Simulation summary

isolated neutral Ru–Ir atom pair, lowest-energy electronic solution found, vs. two non-interacting atoms / scalar-relativistic CCSD(T) (remark: not checked against measurements; lacks spin-orbit coupling, which matters here; less sure, as one determinant describes the pair poorly) / interatomic potential at 2 Å: -2.369 eV
an isolated pair of neutral Fe and In atoms, lowest electronic state found, relative to the separate atoms / scalar-relativistic r2SCAN (remark: not checked against measurements) / interatomic potential at 2.2 Å: -1.052 eV / interatomic potential at 2.4 Å: -1.628 eV
isolated neutral O–Ru atom pair, lowest-energy electronic solution found, vs. two non-interacting atoms / scalar-relativistic LDA (remark: not checked against measurements) / interatomic potential at 0.15 Å: 11489.9 eV / interatomic potential at 0.2 Å: 6720.1 eV / interatomic potential at 0.25 Å: 4195.7 eV / interatomic potential at 0.3 Å: 2731.2 eV / interatomic potential at 0.35 Å: 1852.7 eV / interatomic potential at 0.4 Å: 1306.3 eV
an isolated pair of neutral Li and Cl atoms, lowest electronic state found, relative to the separate atoms / scalar-relativistic CCSD(T) (remark: not checked against measurements) / interatomic potential at 0.125 Å: 2810.1 eV / interatomic potential at 0.15 Å: 2085.0 eV / interatomic potential at 0.2 Å: 1279.3 eV / interatomic potential at 0.25 Å: 857.4 eV / interatomic potential at 0.3 Å: 598.4 eV / interatomic potential at 0.35 Å: 425.4 eV
isolated neutral Se–Kr atom pair, lowest-energy electronic solution found, vs. two non-interacting atoms / scalar-relativistic Hartree-Fock (remark: not checked against measurements) / interatomic potential at 3.5 Å: 0.089 eV
isolated neutral Be–Ar atom pair, lowest-energy electronic solution found, vs. two non-interacting atoms / scalar-relativistic r2SCAN (remark: not checked against measurements) / interatomic potential at 0.7 Å: 98.27 eV / interatomic potential at 0.8 Å: 67.00 eV / interatomic potential at 0.9 Å: 44.74 eV / interatomic potential at 1 Å: 29.46 eV / interatomic potential at 1.1 Å: 19.36 eV / interatomic potential at 1.2 Å: 12.83 eV
isolated neutral He–Ga atom pair, lowest-energy electronic solution found, vs. two non-interacting atoms / scalar-relativistic CCSD(T) (remark: not checked against measurements) / interatomic potential at 2.2 Å: 0.242 eV / interatomic potential at 2.4 Å: 0.122 eV / interatomic potential at 2.6 Å: 0.057 eV / interatomic potential at 2.8 Å: 0.023 eV
isolated neutral Ag–Ba atom pair, lowest-energy electronic solution found, vs. two non-interacting atoms / scalar-relativistic MP2 (remark: not checked against measurements) / interatomic potential at 0.45 Å: 4791.2 eV / interatomic potential at 0.5 Å: 3539.3 eV / interatomic potential at 0.6 Å: 1986.4 eV / interatomic potential at 0.7 Å: 1160.0 eV / interatomic potential at 0.8 Å: 724.4 eV / interatomic potential at 0.9 Å: 456.5 eV
isolated neutral Ca–V atom pair, lowest-energy electronic solution found, vs. two non-interacting atoms / scalar-relativistic PBE0 (remark: not checked against measurements) / interatomic potential at 1.1 Å: 48.38 eV / interatomic potential at 1.2 Å: 31.75 eV / interatomic potential at 1.3 Å: 20.78 eV / interatomic potential at 1.4 Å: 13.55 eV / interatomic potential at 1.5 Å: 8.748 eV / interatomic potential at 1.6 Å: 5.614 eV
isolated neutral Fe–Au atom pair, lowest-energy electronic solution found, vs. two non-interacting atoms / scalar-relativistic Hartree-Fock (remark: not checked against measurements) / interatomic potential at 1.4 Å: 31.69 eV / interatomic potential at 1.5 Å: 20.59 eV / interatomic potential at 1.6 Å: 13.22 eV / interatomic potential at 1.8 Å: 5.013 eV / interatomic potential at 2 Å: 1.333 eV / interatomic potential at 2.2 Å: -0.258 eV
isolated neutral Ba–Os atom pair, lowest-energy electronic solution found, vs. two non-interacting atoms / scalar-relativistic LDA (remark: not checked against measurements; lacks spin-orbit coupling, which matters here) / interatomic potential at 1.2 Å: 122.4 eV / interatomic potential at 1.3 Å: 75.17 eV / interatomic potential at 1.4 Å: 45.27 eV / interatomic potential at 1.5 Å: 26.20 eV / interatomic potential at 1.6 Å: 14.05 eV / interatomic potential at 1.8 Å: 1.760 eV
an isolated pair of neutral C and Mg atoms, lowest electronic state found, relative to the separate atoms / scalar-relativistic r2SCAN (remark: not checked against measurements) / interatomic potential at 1.3 Å: 7.331 eV / interatomic potential at 1.4 Å: 4.132 eV / interatomic potential at 1.5 Å: 1.750 eV / interatomic potential at 1.6 Å: 0.164 eV / interatomic potential at 1.8 Å: -1.469 eV / interatomic potential at 2 Å: -1.960 eV